DFT results

Compound	Space group	System	Functional	Energy relative to the unstrained cell [meV/atom]	Mean in-plane stress, positive in tension [GPa]
titanium monoboride (TiB)	Pnma, no. 62	+2% biaxial strain parallel to (001)	PET-MAD-S 1.6 (machine-learned potential)	10.72	7.859
Mg3Cd2O5	I4/mmm	+2.4% biaxial strain in the (100) plane	PBEsol	10.54	6.354
Mo6IrAu	Pm-3, no. 200	+2% biaxial strain parallel to (110)	PET-OMAD-S (machine-learned potential)	13.11	6.787
Zn2NiO3	P-3m1	-3% biaxial strain in the (0001) plane, other dimensions held	PET-OMat-S (machine-learned potential)	24.33	-13.84